Calculated properties

GGA-PBEsol gives K2CaCd2Te4 (C2/m) (remark: doubtful) a one-third of the trace of the high-frequency dielectric tensor of 6.361 and a static refractive index n(0) averaged over directions of 2.522.